Simulation summary

Formula & Space group & Functional & Result \\
\hline
Y2Br3 & C2/m & r²SCAN+rVV10 shifted to the HSE06 gap & n (λ = 589 nm, E nearly ⊥ bc) 2.07; refractive index n for 589 nm light polarised at 4° to the c axis 2.55; index of refraction along b at a wavelength of 589 nm 4.34 \\
huntite-type YCr$_{3}$(BO$_{3}$)$_{4}$ & - & r²SCAN+U shifted to the HSE06 gap & real part of the refractive index at 589 nm with the electric field perpendicular to c 1.94; refractive index along the c axis at 589 nm 1.86 \\